Simulation summary

compound; space group; method; remark; magnetization M [μB/atom]
SmMn2Sn2; I4/mmm; HISS; not the ground state; 2.88
Mn3Co4Ga; P4/mmm; PBEsol+SOC; -; 1.51